Calculated properties

1. monoclinic hafnium oxide, Ti substituting for Hf next to Mg substituting for Hf, charge -1, spin 1/2, about C1 symmetry, nucleus: Hf with 7 O at 2.05 to 2.23 Å, 2.23 Å from the atom with the most spin: r²SCAN on HSE06 geometries (remark: this charge is never the stable one) atomic spin population (Voronoi partitioning) -0.012 electrons
2. F⁻ attack cleaving the Si-O bond of Si(C2H5)(CH3)2-OSiH3, a cluster model of a silylated oxide or low-k film, in water, 3 additional explicit H₂O, etchant at 1 mol L⁻¹, associative reaction path: LC-ωPBE-D3(BJ)/SMD//B3LYP-D4 (remark: this method missed its lab check; the change with temperature is unreliable) log10 k (Eyring, per bond, k in s⁻¹, 80 °C, 1 M etchant) -3.6
3. thermal ALD of MoSi2 on Mo/Si-terminated tetragonal MoSi2(110) from Mo(C6H6)2, then SiHCl3, then H2, doses: 10 Pa for 2 s then 100 Pa for 10 s then 100 Pa for 10 s, with 5 s purges: a mean-field microkinetic model on rev-vdW-DF2 (worse than guessing on published processes) (remark: this model missed its lab check; the model has no sink for the precursor's carbon, so any that stays limits growth; some by-products' volatility is assumed; self-limited growth, with solid SiC favoured) net Mo GPC at 300 °C 1.5 atoms/nm², net Si GPC at 300 °C 3.1 atoms/nm²
4. Fe3 cluster adsorbed on clean RuO2(110), lowest-energy flat-lying configuration: DFT (PBEsol) (remark: the slab's magnetism may be an artefact) shortest Fe-Fe internuclear distance in the cluster 2.27 Å, shortest distance to a surface O atom 1.85 Å, sum of the Bader charges of the cluster atoms 1.97 e, Hirshfeld-partitioned net spin moment on the supported cluster 9.2 μ_B, E_adh, frozen free-cluster reference (positive = bound) 9.03 eV
5. HCOOH(ads) → CHOH(ads) + O(ads) on acetylacetonate-covered Ru(0001) (2.5 ligands/nm²), 1.59 nm² cell, acac: acetylacetonate: rev-vdW-DF2 (remark: this method missed its lab check on clean surfaces' barriers; any barrier to entering the layer is left out) ETS − E(gas-phase reactant) 0.06 eV
6. the reaction NH3* → NH2* + H* on Ir(211) precovered with 14.6 F per nm², 1.09 nm² cell: r²SCAN+rVV10//rev-vdW-DF2 (remark: not checked against measurements; the layer rearranges into a lower form than its reference; the layer rearranges into a higher form than its reference, and a lower one may exist; the layer has a lower arrangement that the search missed) reaction energy with each species adsorbed separately 1.37 eV
7. aqueous oxidation of the Ge-Ge bond of GeH3-GeH3 (a cluster model of germanium) by H2O2 with F⁻, 3 more explicit waters, c(etchant) = 1 mol/L, etchant preassembled, oxidation in one step: B3LYP-D4/C-PCM (remark: this method missed its lab check; ωB97M-V's barriers for Ge and SiGe are far above those from measured etch rates) rise in G at 25 °C evaluated between the same two points as the ωB97M-V barrier 151.5 kJ/mol
8. AlF adsorbate on Ni2Al3(10-11), Al-terminated: optB88-vdW//rev-vdW-DF2 (remark: the same calculation in rev-vdW-DF2 missed its lab check on binding energies) harmonic Gibbs free energy of adsorption at 10 Pa and 200 °C -0.83 eV, harmonic Gibbs free energy of adsorption at 10 Pa and 300 °C -0.60 eV, harmonic Gibbs free energy of adsorption at 10 Pa and 400 °C -0.37 eV
9. amorphous InGaZnO4 of low density (4.75 g/cm³), O atom (bonded to 2 Ga and 1 Zn; to 1 In, 2 Ga and 1 Zn without the defect; 3.96 Å from the defect) at an O vacancy (charge +2; the missing O was bonded to 1 In and 3 Zn; nearest metals Zn at 2.0 Å, Zn at 2.5 Å, In at 2.5 Å, Zn at 2.9 Å and Zn at 3.2 Å): DFT (r2SCAN) (remark: such values missed their lab check; a learned potential made the glass) NQCC C_Q for ¹⁷O 2.44 MHz, asymmetry parameter of the nuclear quadrupole interaction 0.77
10. alpha-Ga2O3 (space group R-3c), interstitial Zn, charge +2, no free-carrier scattering, 1e20 defects/cm³: r²SCAN + T-matrix and Boltzmann transport (remark: this method missed its lab check on dopants that give free carriers; the defect's scattering is probably a little low) phonon thermal conductivity normal to the c-axis at 300 K 12.9 W/(m K), phonon thermal conductivity parallel to the c-axis at T = 300 K 13.7 W/(m K)
11. antipolar orthorhombic (Pbca) HfO2 with Gd on 12.5% of the cation sites and F on 6.25% of the anion sites, stress-free, one quasi-random Hf28Gd4O60F4 cell: HSE06 on r²SCAN+rVV10 geometries (remark: not checked against measurements) energy above the polar orthorhombic phase (Pca2_1) -10.1 meV per formula unit
12. bulk crystalline PdCl2 (space group Pnnm), etch reaction PdCl2(s) + PEt3(g) → PdCl2(PEt3)(g): rev-vdW-DF2//r²SCAN+rVV10 (remark: only r2SCAN+rVV10 has a lab check's verdict) overall ΔE per removed atom -0.53 eV
13. clean W(110) surface, one impact of a neutral 35 eV Ar atom, arriving at 90° to the surface plane, directed at a point 0.1 Å from the center of the broadest gap among the uppermost atoms, line of approach 1.57 and 1.73 Å from two top tungsten atoms, target at 0 K, depths beneath the host's outermost atom, negative toward the vacuum: r²SCAN molecular dynamics (remark: one trajectory, not a mean) nearest-neighbor distance dNN of the projectile at 1 fs 4.27 Å, nearest-neighbor distance dNN of the projectile at 6 fs 3.67 Å, nearest-neighbor distance dNN of the projectile at 11 fs 3.10 Å, nearest-neighbor distance dNN of the projectile at 16.1 fs 2.56 Å, nearest-neighbor distance dNN of the projectile at 21.3 fs 2.09 Å, nearest-neighbor distance dNN of the projectile at 27.2 fs 1.78 Å
14. Al0.25Ga0.75N grown pseudomorphically on GaN(0001), Ga atom (bonded to 3 N at 1.86 to 1.87 Å; 2.4 Å from the defect's centre; 4.3 Å into the GaN from the interface at the N face (000-1) of GaN) at an N vacancy (charge +3; 3.6 Å into the GaN from the interface at the N face (000-1) of GaN) in a stack: r²SCAN ΔSCF on HSE06 geometries (remark: atoms' shifts narrowly missed their lab check; one small model of the interface; the alloy is an ordered stand-in) Ga 2p chemical shift relative to the same atom in the absence of the defect 1.78 eV
15. gaseous RhCl2(OH), name: dichloro(hydroxo)rhodium: binary-encounter-Bethe (BEB) theory on G0W0 levels//ωB97X-D3(BJ) (remark: not checked against measurements; a ground state's spin is unsure) 70 eV total electron ionisation (EI) cross-section 14.5 Å², 100 eV total electron ionisation (EI) cross-section 14.2 Å², 200 eV total electron ionisation (EI) cross-section 11.5 Å², 500 eV total electron ionisation (EI) cross-section 6.89 Å², 1000 eV total electron ionisation (EI) cross-section 4.20 Å²
16. gallium nitride (GaN), Fe substituting for Ga next to B substituting for Ga, charge 0, C1 symmetry, local vibrational mode: the 2nd highest of 7: DFT (r2SCAN) (remark: may lie within the host's longitudinal optical band) ¹¹B→¹⁰B isotope shift of the harmonic frequency for the defect's B atom 14.2 cm^-1
17. amorphous 1:2:1 indium-gallium-zinc oxide, O atom (neighbours Ga at 1.87 Å (which has 4 O), Ga at 1.92 Å (3 O), Zn at 2.02 Å (4 O), In at 2.31 Å (6 O); 3.04 Å from the defect) at interstitial H (charge -1; as H on metal; nearest metals Ga at 1.5 Å, Zn at 2.3 Å, Ga at 3.1 Å, Ga at 3.2 Å and Ga at 3.2 Å): DFT (r2SCAN) (remark: such values missed their lab check; a learned potential made the glass; usually not the lowest form at this charge) NQCC C_Q for ¹⁷O 2.32 MHz, asymmetry parameter of the nuclear quadrupole interaction 0.06
18. alpha-alumina (space group R-3c, rhombohedral), Co in an interstitial position, charge +2, spin 3/2, about Ci symmetry, nucleus: Al with 6 O at 1.83 to 2.01 Å, 3.69 Å from the atom with the most spin, mean of 2 alike: r²SCAN on HSE06 geometries (remark: the sign means little, as η is near 1) ²⁷Al nuclear quadrupole coupling constant (NQCC) 2.41 MHz
19. intragranular diffusion of Ti in bulk Cu: rev-vdW-DF2 (remark: the same calculation in r2SCAN missed its lab check) activation energy for diffusion (including any defect formation energy) 1.77 eV
20. dissociation of adsorbed AlH(CH3)2 into Al(CH3)2* and H* on the Al/Ni-terminated (110) surface of NiAl at an EtCp precoverage of 3.0 nm⁻², simulation cell of 1.64 nm² in the surface plane: RPBE//rev-vdW-DF2 (remark: the layer rearranges into a higher form than its reference, and a lower one may exist; any barrier to entering the layer is left out) ETS − E(gas-phase reactant) -0.27 eV
21. RuSi (space group Pm-3m), Ag migration by the vacancy mechanism, on Si's site, paired with a vacancy of Si: PBEsol on r²SCAN geometries (remark: not checked against measurements; activation energies built on it missed their lab check) migration energy for three-dimensional diffusion 2.45 eV, highest saddle-point energy for solute jumps, relative to the most stable solute–vacancy pair 2.45 eV
22. one Cs atom on suspended single-layer 1H-TaS2 with one O substituting for S on the upper side: r²SCAN+rVV10 on rev-vdW-DF2 geometries (remark: not checked against measurements; noisy, as this method makes the sheet falsely magnetic) permeation barrier through the sheet from the upper side, relative to the adsorption site where the atom lands 9.26 eV, ΔE‡ for upward passage through the sheet, relative to the landing site on the lower face 8.91 eV
23. amorphous 1:1:4 indium-gallium-zinc oxide, Zn atom (bonded to 3 O; to 4 O without the defect; 1.66 Å from the defect) at an O vacancy (charge 0; the missing O was bonded to 4 Zn; nearest metals Zn at 1.6 Å, Zn at 1.7 Å, Zn at 1.8 Å, Zn at 1.8 Å and Ga at 3.5 Å): DFT (r2SCAN) (remark: such values missed their lab check; a learned potential made the glass; the sign means little, as η is near 1) C_Q(⁶⁷Zn) 11.3 MHz, asymmetry parameter of the nuclear quadrupole interaction 0.94
24. 4H-SiC(000-1) with bilayer-height steps and H termination away from the reaction site, reaction CH3Cl(g) → CH3* + Cl* (dissociative adsorption) at two neighbouring atoms of a step's edge (bare Si and bare Si), 2.62 nm² slab cell: r²SCAN+rVV10 (remark: a structure isn't fully relaxed; its electronic state is in doubt) ZPE correction to the reaction energy, separated reactants → product 0.06 eV
25. aqueous HF etching of the Si–O bond in Si(C(CH3)3)(OH)2-OSiH3 together with H3O⁺, a cluster model of a low-κ film or silane monolayer, 1 M pre-complexed etchant, +3 explicit H2O, associative route: PBE0-D3(BJ)/SMD//B3LYP-D4 (remark: this method missed its lab check; the change with temperature is unreliable) log10(k_Eyring/s⁻¹) per bond at 80 °C with 1 mol/L pre-associated etchant -0.5
26. hydroxylated bixbyite Y2O3(111), with 3.1 bridging OH per nm², C atom (in C5H7O2; bonded to 3 H and C; one of 2 alike) of reacted acetylacetone (enol) (split into C5H7O2 (on Y) and H (on O)), coverage 0.52 per nm²: r²SCAN+rVV10 (remark: other products may be lower) C-H bond distance 1.09 Å, bonded C–C distance 1.51 Å, height h above the top non-H atom of the adsorbate-free slab 1.8 Å
27. amorphous Zr2Al2O7, reaction Zr-O + NH3 → Zr-NH2 + H-O of one molecule with one Zr-O bond, at one 2.17 Å bond picked for a low transition state, with the attacked Zr bonded to 7 O, and the leaving O to 1 Al and 2 Zr at angles of 99° and 138° to the bond: PBE0-D3(BJ) on r²SCAN+rVV10 geometries (remark: barely checked against measurements; a learned potential made the glass; probably about 0.2 eV too low, to judge by coupled cluster on molecules; the search is unsure in glasses with a metal; the attacked bond doesn't fully break) barrier height ΔE‡ relative to the infinitely separated molecule and glass 0.91 eV, ETS − E(lowest state of the molecule beside the bond) 1.24 eV
28. α-quartz SiO2(10-10) with 7.6 vicinal silanols per nm², ordered monolayer of the silanetriol C6H8O3Si (O-H* + R-Si(OH)3 → O-Si(OH)2R* + H2O, R = phenyl), surface density 3.82 molecules per nm², 2 in each cell: r²SCAN+rVV10 on rev-vdW-DF2 geometries (remark: this kind of calculation missed its lab check; such changes were mostly too negative; the silanes aren't cross-linked) ΔΦ (vacuum level shift, no band bending) -0.69 eV
29. O dangling bond (backed by one Al and one H) near the interface of amorphous Al2O3 on monolayer WSe2, 0.9 Å into the amorphous Al2O3 from interface 2, total charge 0, reaction: O-H → bare O + H on a nearby anion: r²SCAN+rVV10 + transition-state theory with a kT/h prefactor (remark: one path at one site in one model; not checked against measurements) log10 of the ZPE-corrected forward rate constant in s⁻¹ at 125 °C 2.6, log10 of the ZPE-corrected forward rate constant in s⁻¹ at 400 °C 7.0
30. amorphous oxide of In and Ga in the atomic ratio 1:5, Ga atom (bonded to 5 O; 3.38 Å from the defect) at interstitial H (charge -1; as a hydroxyl; nearest metals Ga at 2.3 Å, Ga at 2.7 Å, Ga at 2.7 Å, Ga at 2.7 Å and In at 2.8 Å): DFT (r2SCAN) (remark: not checked against measurements; a learned potential made the glass; metals trap two of the electrons, and in HSE06 such forms are almost never as stable as charge +1; includes a lasting rearrangement of the glass; without the cell's charged background, about 0.2 eV higher per unit of positive charge; with the core hole its sign may differ) Ga 1s binding energy shift in the initial-state approximation, relative to the Ga mean in the pristine film -0.19 eV, initial-state Ga 1s core-level shift (CLS) from the same atom's binding energy in the pristine structure 0.05 eV
31. the reaction AlH(CH3)2* → AlH(CH3)* + CH3* on Al/Sc-terminated Al3Sc(111) precovered with 3.0 (Cp) per nm², 2.03 nm² cell: optB88-vdW//rev-vdW-DF2 (remark: the same calculation in rev-vdW-DF2 missed its lab check on clean surfaces' barriers; the surface itself rearranges; may include a further rebuilding of the surface) Ea from the adsorbed reactant 0.78 eV, reverse barrier referenced to the products adsorbed separately 0.95 eV, ETS − E(gas-phase reactant) -0.64 eV
32. surface reaction CH3CH2I_ads → CH2CH2I_ads + H_ads on Mo(110) with 10.7 × 10¹⁴ cm⁻² of preadsorbed F, simulation cell of 1.12 nm² in the surface plane: harmonic transition-state theory on RPBE//rev-vdW-DF2 (remark: the layer has a lower arrangement that the search missed; the barrier may be too high, as the path starts above the reactants' lowest state; the layer rearranges into a higher form than its reference, and a lower one may exist; any barrier to entering the layer is left out) log₁₀ of the reaction probability per gas-surface collision at 300 °C, without blocking by the layer -14.9